According to DFT-PBEsol, Sr$_{2}$InBi$_{5}$ [I4/mmm] (input structure in space group I4/mmm) has a volume of 30.6 Å³/atom. At the DFT-r2SCAN level, anosovite-type tantalum(V) nitride ((100)-plane biaxial strain: +1%) shows a longest N–neighbour distance in the first coordination sphere of 2.278 Å and a (100) out-of-plane strain of -0.938 %.